Computed values

1. non-crystalline Ga-Zn oxide of metal composition Ga:Zn = 5:1, O atom (bonded to 3 Ga; 3.23 Å from the defect) at interstitial H (charge -1; as H on metal; nearest metals Ga at 1.6 Å, Ga at 2.1 Å, Ga at 3.0 Å, Ga at 3.1 Å and Zn at 3.3 Å): r2SCAN meta-GGA (remark: such values missed their lab check; a learned potential made the glass; usually not the lowest form at this charge; includes a lasting rearrangement of the glass) quadrupole coupling C_Q of ¹⁷O 5.76 MHz, field-gradient asymmetry η 0.62
2. gas-phase dissociative electron attachment e⁻ + PhNO2 → C6H4NO2⁻ (SMILES O=[N+]([O-])c1[c]cccc1) + H, parent molecule: nitrobenzene: PBE0-D3(BJ)//ωB97X-D3(BJ) (remark: not checked against measurements) thermochemical threshold energy at 0 K 2.89 eV
3. TiSi2 (Cmcm), one H atom captured by the Si monovacancy, the lowest of the inequivalent Si sites, H next to 3 Ti and 3 Si: PBEsol on rescaled r²SCAN geometries (remark: not checked against measurements) binding energy of interstitial H to the vacancy (positive if they attract, without zero-point energy) 1.09 eV, binding energy of interstitial H to the vacancy (positive if they attract, with zero-point energy from r2SCAN) 1.13 eV
4. *CH3CHO → *CH3CO + *H on the Al/Rh-terminated RhAl(110) facet: optB88-vdW//rev-vdW-DF2 (remark: the same calculation in rev-vdW-DF2 missed its lab check) activation barrier from the adsorbed reactant 0.47 eV, energy of the transition state relative to the gas-phase reactant -0.60 eV
5. Ge (Fd-3m) with As on 1.56% of the Ge sites (6.8×10²⁰ cm⁻³), periodic array of neutral dopants, at the undoped r2SCAN lattice, no spin-orbit coupling, conduction band edge taken at L: TASK on r²SCAN geometries (remark: the same calculation in HSE06 missed its lab check; the band edge that is followed isn't the host's outermost in this method) calculated change in the band gap on doping (between the host-like band edges) -0.027 eV
6. Ge (P6_3/mmc), I_2 stacking fault on (0001), repeated every 53 Å: HSE06 on r²SCAN geometries calculated band gap without the fault 0.397 eV
7. ordered Hf0.5Zr0.5O2 (Pc), O_i-O_i, polar orthorhombic phase, Hf and Zr in alternate (001) planes, charge +1, spin 1/2, about C1 symmetry, nucleus: O with 1 O at 1.43 Å, 2 Hf at 2.08 to 2.15 Å and 1 Zr at 2.74 Å, part of the defect, 3.2 Å from the atom with the most spin: HSE06 hybrid DFT (remark: this charge is never the stable one) isotropic ¹⁷O hyperfine coupling a -4.00 MHz, axial ¹⁷O hyperfine coupling b (A∥ = a + 2b) -5.39 MHz, quadrupole coupling eQVzz/h of ¹⁷O -17.3 MHz, field-gradient asymmetry η 0.22, net spin on the atom (in its Voronoi cell) 0.027 electrons, net s spin on the atom (in its PAW sphere) 0.001 electrons
8. InGaZnO4 (amorphous), O atom (neighbours Ga at 1.84 Å (which has 4 O), Zn at 1.95 Å (4 O), In at 2.07 Å (5 O)), defect-free, quenched sample 2, 1 eV broadening, energy scale calibrated to ZnO's measured peak: r²SCAN with a full core hole (remark: such values missed their lab check; a learned potential made the glass) onset of the O K-edge absorption (where the cross-section reaches 0.25 Mb) 531.95 eV, centroid of the O K-edge absorption (over 528 to 548 eV) 538.85 eV, peak energy of the O K-edge absorption (1st of 4 peaks) 534.8 eV, peak energy of the O K-edge absorption (2nd of 4 peaks) 537.9 eV, peak energy of the O K-edge absorption (3rd of 4 peaks) 544.0 eV, peak energy of the O K-edge absorption (4th of 4 peaks) 547.2 eV
9. Pca2_1 HfO2 (001) slab in vacuum (6 cation layers), polar axis c, with 1 × (3 O replaced by 2 N) on each face per 26 Å² cell, faces named by its polarization as cut: r²SCAN+rVV10 (remark: not checked against measurements; the film left that phase as it relaxed, and what it became depends on the search) mean bond length in cation layer 1 (counted from the polarization's positive face) 2.083 Å, mean bond length in cation layer 2 (counted from the polarization's positive face) 2.115 Å, mean bond length in cation layer 3 (counted from the polarization's positive face) 2.129 Å, mean bond length in cation layer 4 (counted from the polarization's positive face) 2.125 Å, mean bond length in cation layer 5 (counted from the polarization's positive face) 2.123 Å, mean bond length in cation layer 6 (counted from the polarization's positive face) 2.055 Å
10. La-substituted wurtzite GaN (16.7% cation-site substitution), (0001) film at -1% biaxial strain, one quasi-random Ga40La8N48 cell: HSE06 on r²SCAN+rVV10 geometries (remark: this method missed its lab check) calculated band gap (counting any defect levels) 2.5 eV
11. amorphous oxide with a metal composition of In:Ga:Zn = 1:2:1, O atom (neighbours Ga at 1.82 Å (which has 4 O), In at 2.06 Å (4 O), In at 2.24 Å (5 O); 3.21 Å from the defect) at an O vacancy (charge +2; the missing O was bonded to 2 Ga and 1 Zn; nearest metals Zn at 2.1 Å, Ga at 2.7 Å, Ga at 2.9 Å, Ga at 3.3 Å and Ga at 3.3 Å): r²SCAN with half a core hole (remark: such values missed their lab check; a learned potential made the glass; includes a lasting rearrangement of the glass) shift of the onset of the O K-edge absorption (relative to the same atom without the defect) -0.47 eV, shift of the centroid of the O K-edge absorption (relative to the same atom without the defect) 0.39 eV
12. the reaction OBO* → BO* + O* on Mo(321): harmonic transition-state theory on optB88-vdW//rev-vdW-DF2 (remark: the same calculation in rev-vdW-DF2 missed its lab check on barriers) log10 of the forward rate constant in s⁻¹ (200 °C) 4.5, log10 of the forward rate constant in s⁻¹ (300 °C) 6.0, log10 of the forward rate constant in s⁻¹ (400 °C) 7.1, log10 of the backward rate constant in s⁻¹ (300 °C, per site at unit coverages) 4.5
13. Mo3Al (Pm-3n), random vacancies on the Al sublattice, 3.1 per 100 lattice sites, or 12% of the Al sites: r²SCAN on PBEsol geometries rough share of the projected density of states at the Fermi level (on Al) 0.0 %, rough share of the projected density of states at the Fermi level (on Mo) 100 %
14. the gas-phase protolysis MoH2Cp2 + HCOOH → MoH2(HCOO)Cp + CpH: PBE0-D3(BJ)//ωB97X-D3(BJ) (remark: the same calculation in ωB97M-V missed its lab check on activation energies) activation enthalpy at 298 K (from separated reactants, triplet path) 182.9 kJ/mol
15. Pca2₁ HfO2 with 6.25% Bi on cation sites, compensated by vacancies on 1.56% of O sites, stress-free, one quasi-random Hf30Bi2O63 cell: DFT (PBEsol) mean static permittivity (at fixed strain) 23.4, static permittivity along the long axis a (at fixed strain) 21.0, static permittivity along b (at fixed strain) 25.0, static permittivity along the polar axis c (at fixed strain) 24.2
16. NbAs (I4_1md), freestanding 1.18-nm-thick (001)-oriented thin film, 8 atomic layers, unlike faces with the top one Nb-terminated, with 8.3 N atoms/nm² adsorbed in an ordered layer on the top face, 300 K, current along the more conductive in-plane <100> axis: PBEsol on rescaled r²SCAN geometries (remark: not checked against measurements) ballistic conductance per width 6.98 G₀/nm, ballistic conductance per cross-sectional area 0.463 ×10¹⁵ S/m², ratio to the bulk's ballistic conductance per area 8.52, ratio to the bulk's conductivity (at the same constant relaxation time) 6.29, ratio to the clean film's ballistic conductance (along the same crystal direction) 1.13
17. ionizing collision of an electron with a free ZnH2 molecule producing ZnH + H⁺ + 2e: B2GP-PLYP-D3(BJ)//ωB97X-D3(BJ) (remark: not checked against measurements) thermochemical threshold energy at 0 K 16.83 eV
18. dehydrated amorphous SiO2 surface exposing strained silicon atoms and bearing 1.4 free OH groups per square nanometer, N atom (in C4H10N; bonded to 2 C, and to Si of the surface) of reacted SiH2(NEt2)2 (split into C4H12NSi (on O) and C4H10N (on Si)), coverage 0.69 per nm²: r²SCAN ΔSCF on r²SCAN+rVV10 geometries (remark: its lab check passed, but had no case like this; one small patch, and a learned potential made the glass; the surface is metastable, as it has a lower form; other products may be lower) core-level N 1s binding energy (from the vacuum level of the adsorbate-free surface, calibrated to one measured line) 403.89 eV
19. amorphous oxide with a metal composition of In:Ga:Zn = 2:1:2, In atom (bonded to 6 O at 2.07 to 2.44 Å), defect-free, quenched sample 1: r²SCAN with semicore states (remark: such values missed their lab check, which had only other elements; a learned potential made the glass) quadrupole coupling C_Q of ¹¹⁵In -247 MHz
20. an O vacancy holding one H in amorphous In-Ga-Sn-Zn oxide (In:Ga:Sn:Zn = 2:1:1:2), charge -1, with H bonded to Zn at 1.67 Å, Ga at 1.74 Å, In at 2.18 Å, and 2.65 Å from the nearest O: r2SCAN meta-GGA (remark: a learned potential made the glass; this method's wavenumbers just missed their lab check) highest harmonic wavenumber of H 1488 cm-1, Bader charge of H -0.48 e
21. gaseous SiF3(OMe), name: trifluoro(methoxy)silane: ωB97M-V//ωB97X-D3(BJ) (remark: not checked against measurements; the ion is at best metastable) adiabatic electron affinity -0.76 eV, anion vertical detachment energy 1.64 eV
22. bare RuAl (110) substrate, surface Al atom (bonded to 6 Ru and 4 Al, and to Cl of the adsorbate; 0.1 Å below the adsorbate-free surface's top heavy atom; one of 3 alike) beside reacted Si2Cl6 (split into Cl3Si2 (on Ru) and 3 × Cl (on Al and Ru)), coverage 1.00 per nm²: r²SCAN on r²SCAN+rVV10 geometries (remark: other products may be lower) Bader charge of Al (ground state) 1.95 e, Bader charge of Al (with the core hole, counting its charge) 0.66 e, range of the initial-state Al 2p3/2 shifts over the like atoms (highest less lowest) 0.33 eV
23. cassiterite (SnO2), As_O center: DD-RSH-CAM (remark: a further charge may be stable; this method missed its lab check) highest stable charge 5 e, lowest stable charge -1 e
24. gaseous GeO(OH)⁺, singlet, cation of: hydroxooxogermanium: ωB97X-D3(BJ) harmonic wavenumber (mode 1 of 6 in ascending order) 186 cm-1, harmonic wavenumber (mode 2 of 6 in ascending order) 202 cm-1, harmonic wavenumber (mode 3 of 6 in ascending order) 783 cm-1, harmonic wavenumber (mode 4 of 6 in ascending order) 892 cm-1, harmonic wavenumber (mode 5 of 6 in ascending order) 1108 cm-1, harmonic wavenumber (mode 6 of 6 in ascending order) 3722 cm-1
25. an adlayer of Me-amd on Co/Si-terminated CoSi(100), 1.17 nm² cell, Me-amd: N,N'-dimethylacetamidinate: rev-vdW-DF2 (remark: at best metastable in rev-vdW-DF2; a forced packing, past saturation) work function (5.1 per nm²) 3.03 eV, mean Bader charge per adsorbate (5.1 per nm²) -0.63 e
26. bare CoSi2(111), ending in a Si-Co-Si trilayer, C atom (bonded to H, 2 C and Hf; one of 5 alike) of intact adsorbed HfCp(NMe2)3, coverage 0.91 per nm²: RPBE ΔSCF on r²SCAN+rVV10 geometries (remark: not checked against measurements; the hole is probably overscreened in this small cell; a charge-transfer final state, so the main line may lie higher) core-level C 1s binding-energy shift (relative to C bonded to H, 2 C and Hf in gaseous HfCp(NMe2)3, after adding the adsorbate-free surface's work function) 0.35 eV
27. single gas-phase pair of neutral Se and Kr atoms, lowest electronic state found, positive if the Kr end is positive: scalar-relativistic r²SCAN dipole moment (3.5 Å apart) 0.30 D
28. V_O near the a-HfO2/a-In2O3 interface, 1.0 Å into the amorphous HfO2 from interface 1, total charge +2, reaction: among the atoms of H in the O vacancy + H on a nearby anion, a step that breaks In-H, Hf-H and O-H and forms In-H, Hf-H and O-H: HISS + transition-state theory with a kT/h prefactor (remark: one path at one site in one model; a more direct path may be much lower; not checked against measurements) log10 of the zero-point-corrected forward rate per second (at 125 °C) -9.3, log10 of the zero-point-corrected forward rate per second (at 400 °C) 0.0, log10 of the zero-point-corrected reverse rate per second (at 125 °C) -9.3, log10 of the zero-point-corrected reverse rate per second (at 400 °C) 0.0
29. polar orthorhombic (Pca21) HfO2 with Al on 6.25% of the cation sites and compensating vacancies on 1.56% of the O sites, (111) film at 0% biaxial strain, one quasi-random Hf30Al2O63 cell, single domain, axis 1 the long one and 3 along the polarization as counted from fluorite: DFT (PBEsol) (remark: not checked against measurements) elastic constant C11 328 GPa, elastic constant C22 381 GPa, elastic constant C33 388 GPa, elastic constant C23 129 GPa, elastic constant C13 100 GPa, elastic constant C12 128 GPa
30. conversion of adsorbed CH3N(CH3)CH2C(CH3)(O)O and adsorbed oxygen into adsorbed CH3N(CH2)CH2C(CH3)(O)O and adsorbed OH on Cu(111): harmonic transition-state theory on optB88-vdW//rev-vdW-DF2 (remark: the same calculation in rev-vdW-DF2 missed its lab check on barriers) log10 of the forward rate constant in s⁻¹ (200 °C, per site at unit coverages) 4.6, log10 of the forward rate constant in s⁻¹ (300 °C, per site at unit coverages) 6.3, log10 of the forward rate constant in s⁻¹ (400 °C, per site at unit coverages) 7.5, log10 of the backward rate constant in s⁻¹ (300 °C, per site at unit coverages) 5.9
31. aqueous-phase deprotonation reaction [TiF(OH)(H2O)4]²⁺ → [TiOF(H2O)4]⁺ + H⁺: ωB97M-V/SMD//B3LYP-D4 with no outer waters and a literature proton hydration energy (remark: this method missed its lab check; the method's mean absolute error on like measurements is 4.1 log units) pKa at 25 °C -9.1, standard Gibbs energy of reaction at 25 °C -52.2 kJ/mol
32. cubic SiC (3C, F-43m) with 3.7% of the silicon atoms replaced by nitrogen (1.8×10²¹ cm⁻³), periodic array of neutral dopants, at the undoped r2SCAN lattice, site symmetry 3m, no spin-orbit coupling: LAK on r²SCAN geometries (remark: not checked against measurements; the valence band edge is ill-defined) shift on doping of the lowest level into which the valence band edge splits (minority spin) -0.398 eV, spectral weight of the lowest level into which the valence band edge splits (minority spin) 14 %, shift on doping of the second-lowest level into which the valence band edge splits (minority spin) -0.008 eV, spectral weight of the second-lowest level into which the valence band edge splits (minority spin) 64 %, shift on doping of the third-lowest level into which the valence band edge splits (minority spin) 0.726 eV, spectral weight of the third-lowest level into which the valence band edge splits (minority spin) 17 %